Computed values

LuGaAl6O12 (R3)
functional: r²SCAN+D4
remark: doubtful: it includes the strain energy of another functional's geometry
energy of mixing from GaAl3O6 and LuAl3O6 in the R-3 structure: 1.027 meV/atom